- MoHfCN [P3m1, no. 156]: LDA density of states within about 0.2 eV of the Fermi level 0.353 states/eV per atom, mean Fermi velocity 3.608 10⁵ m/s
- Ni2PtCo3Fe2 [Pmmm, no. 47], under biaxial strain of -3% in the (001) plane, other dimensions fixed: PBEsol density of states within about 0.2 eV of the Fermi level 0.852 states/eV per atom, spin polarisation near the Fermi level -40.10 %, largest spin moment on one atom 2.640 μB, energy relative to the unstrained cell 34.96 meV/atom, mean in-plane stress, positive in tension -17.60 GPa
- TiGeSi [Fdd2], +1.6% biaxial strain in the (001) plane: r²SCAN density of states within about 0.2 eV of the Fermi level 0.349 states/eV per atom
- Si2CGe [R3m], +4.5% biaxial strain in the (0001) plane, other dimensions held: PBE density of states within about 0.2 eV of the Fermi level 0.069 states/eV per atom, energy relative to the unstrained cell 42.48 meV/atom, mean in-plane stress, positive in tension 8.825 GPa